First-principles data

Si_Al substitution at the CSL Σ7 (321)[-111] symmetric tilt boundary in RuAl (CsCl structure), substituting for Al 2.9 Å from the boundary plane, one solute atom per 1.00 nm² by DFT (r2SCAN) (remark: not checked against measurements) => energy of the segregated solute minus that of the solute on a substitutional site in bulk RuAl 0.12 eV